DFT results

interstitial F at the tetragonal MoSi2(110)/Ti-terminated TiN(111) interface, one impurity atom per 0.71 nm², near-coincidence match of 4:9 surface cells, in-plane rotation 0.1°, misfit accommodated by straining TiN 0.9% and 0.6% by r2SCAN (remark: not checked against measurements; an idealized interface, with no sites tried inside the TiN) → lowest segregation energy relative to an interstitial site in bulk MoSi2 (negative = favored) -4.29 eV